Computed values

* YMg5Pd6 (P2/m): r2SCAN meta-GGA volume per atom 16.8 Å³/atom
* LiMgPdAl intermetallic (F-43m, cubic): r2SCAN meta-GGA formation energy per atom -0.57 eV atom⁻¹